Calculated properties

InGaZnO₄ with an amorphous structure, O atom (bonded to 1 In and 3 Zn; to 2 In, 1 Ga and 1 Zn without the defect; 1.82 Å from the defect) at interstitial H (charge -1; as a hydroxyl; nearest metals Zn at 2.2 Å, Zn at 2.3 Å, Ga at 2.4 Å, In at 2.7 Å and In at 3.0 Å)
functional: HSE06 on r2SCAN geometries
remark: such values missed their lab check; a learned potential made the glass; it may ionize in a larger cell; metals trap two of the electrons, and in HSE06 such forms are almost never as stable as charge +1; includes a lasting rearrangement of the glass
¹⁷O quadrupole coupling constant (C_Q): 1.65 MHz